Calculated properties

| Crystal | Symmetry | Functional | Calculated band gap [eV] |
|---|---|---|---|
| VAgOF₄ | P2₁/c | HSE06 | 3.29 |